Calculated properties

With MS1, we obtain for ordered BaPbHf₁.₅Zr₀.₅O₆ (P4̄m2) (remark: doubtful: it includes the strain energy of another functional's geometry) an excess enthalpy over a mechanical mixture of Fm3̄m BaPbHf₂O₆ and Fm3̄m BaPbZr₂O₆ of 0.070 meV/atom.
Calculations on ordered BaPbHf₀.₅Zr₁.₅O₆ (P4̄m2) with SevenNet-l3i5 (machine-learned potential) (remark: doubtful: the cell and its end members may not have kept one structure) yield an excess enthalpy over a mechanical mixture of Fm3̄m BaPbHf₂O₆ and Fm3̄m BaPbZr₂O₆ of -0.364 meV/atom.